First-principles data

Crystal  Symmetry  Method  Result
CeAg2Br8  C2/m  r2SCAN+rVV10 shifted to the HSE06 gap  calculated absorption edge offset above Eg 0.21 eV; direct absorption edge (α = 10 μm⁻¹) 2.61 eV; direct contribution to the absorption coefficient at 589 nm 0.15 per μm; theoretical maximum power conversion efficiency of a 0.5 μm thick solar cell from direct absorption 17.4 %
TaMo2B2  P4/mbm  DFT (r2SCAN)  unscreened Drude ħω_p 5.07 eV; minimum Drude plasma frequency over polarization directions 4.60 eV; total solar absorptance of an opaque surface 40 %; T_lum (film thickness 10 nm) 21 %; hyperbolic spectral bandwidth Δ(ħω) 0.00 eV; mean imaginary part of the interband dielectric function from 800 to 2500 nm 40
Tl2ReF7  C2/c  DFT (r2SCAN)  me* 15.00 m₀
CuN2F2  C2/m  hybrid DFT (HSE06)  calculated Eg (direct) 4.94 eV
Sc6Mg2N  Fm-3m  DFT (r2SCAN)  bulk modulus 65 GPa
NiRu2Al3  P4/mmm  DFT (r2SCAN)  atomic volume 12.8 Å³/atom
SrAg2Zn2  I4/mmm  DFT (r2SCAN)  number of electrons in occupied 4d states per Ag atom 9.9; EF-referenced center of mass of the occupied Ag 4d partial DOS -5.19 eV; number of electrons in occupied 3d states per Zn atom 10; EF-referenced center of mass of the occupied Zn 3d partial DOS -7.55 eV
(O2)PdF5  P1  r2SCAN+rVV10  magnetic moment at the Pd site -0.05 μ_B